Au$_{2}$InBi (space group No. 187); RPA@r²SCAN; mixing enthalpy with respect to P63/mmc AuBi and P63/mmc AuIn: 2.556 meV per atom